Q: What does PBEsol give for a neutral C vacancy (site 1 of 3) in ordered Ta0.75Nb0.25C [Pmmm, #47] (32-atom simulation cell)?
A: The DOS near EF (about ±0.4 eV) is 0.338 states/eV per atom.

Q: What does PBE give for PdZnMg2 [Fm-3m, #225]?
A: The cell length a is 6.458 Å, the density ρ is 5.435 g cm⁻³, the mean nearest-neighbour distance is 2.796 Å and the minimum interatomic distance is 2.796 Å.

Q: What does SevenNet-0+D3(BJ) (machine-learned potential) give for Zr2YLaO7 [Imma, #74] (remark: doubtful: the cell and its end members may not have kept one structure)?
A: The ΔH_mix relative to La2Zr2O7 (Fd-3m) and Y2Zr2O7 (Fd-3m) is 4.314 meV per atom.

Task: estimate the PBEsol result for a P-for-C substitution (next to 3 Si and 1 Ta) in TaSiC2 [P3m1, #156] (doped with 25% phosphorus).
Answer: cell length a 3.278 Å, c lattice constant 11.74 Å, average distance from the dopant site to its 4 nearest neighbors 2.280 Å and change in average atomic volume 12.23 %

Task: estimate the PBE result for ZrN (zirconium(III) nitride) [P63/mmc, #194].
Answer: DOS near EF (about ±0.4 eV) 0.253 states/eV per atom

Q: What does PBEsol give for a sheet of GeSe?
A: The calculated bandgap is 1.1 eV.

Q: What does PBEsol give for ordered Ga0.75Al0.25Sb [Cm, #8]?
A: The V/N is 29 Å3/atom.

Q: What does LDA give for GeBi2Se2Te2 [R3m, #160]?
A: The V/N is 28 Å3/atom.

Task: estimate the SevenNet-l3i5 (machine-learned potential) result for a neutral Cu vacancy in Cu2Mn2AsSb [P4mm] (24-atom cell, from the pure elements).
Answer: defect formation enthalpy ΔHf 0.0 eV

Task: estimate the rev-vdW-DF2 result for a nanosheet of ordered PbSnSe0.5S2.5.
Answer: mixing energy relative to isostructural PbSnSe3 and PbSnS3 sheets 6.153 meV per atom

Q: What does PBEsol give for a (110)-oriented AlAg2Sc surface [Fm-3m, #225] (film thickness 6.9 Å)?
A: The E_vac − EF is 4.0 eV.

Task: estimate the revTPSS result for a (010)-oriented Al3As2Sb surface [Imm2, #44] (film thickness 18.6 Å).
Answer: calculated min. direct gap 1.098 eV

Q: What does LAK give for Cd2Zn3S3Se2 [R3m] (remark: doubtful: it includes the strain energy of another functional's geometry)?
A: The heat of formation is -0.9 eV per atom.

Q: What does rev-vdW-DF2 give for a nanosheet of 1T-platinum(IV) selenide (thickness of 2 layers)?
A: The IP is 5.1 eV.

Task: estimate the PBE0+D3(BJ)-ATM result for a (010)-oriented VNbO5 surface [Cm, #8] (film thickness 5.5 Å).
Answer: calculated min. direct gap 4.230 eV

Task: estimate the SevenNet-l3i5 (machine-learned potential) result for a neutral Al vacancy (next to 9 Al and 3 Ga) in ordered Ga0.2Al0.8 [P-1, #2] (supercell of 35 atoms, under aluminum-rich conditions).
Answer: defect formation enthalpy ΔHf 0.3 eV